Simulation summary

We ran r2SCAN meta-GGA on the W vacancy on Si-terminated C11b WSi2(112) (top atoms shifted to the lowest form found in the cut's own cell) (remark: this method missed its lab check on pure metals' adatoms; its lowest form is Si vacancy plus W vacancy plus Si adatom; a lower path may exist; may depend on the cell's size; this form of the face wouldn't be stable in equilibrium; may not be converged with the cell's size) and found that its Ea of diffusion ∥ [11-1], formation energy included, stoichiometric crystal at 300 °C is 5.84 eV and its diffusion activation energy Q = E_f + Em across [11-1], stoichiometric crystal at 300 °C is 5.78 eV.